{"compound": "monoclinic Mg4 Ni2 Sn5", "space_group": "P2/m, no. 10", "method": "DFT-r2SCAN", "average volume of magnesium atoms by Bader partitioning [Å3]": 6.5, "average volume of nickel atoms by Bader partitioning [Å3]": 22.3, "average volume of tin atoms by Bader partitioning [Å3]": 31.6}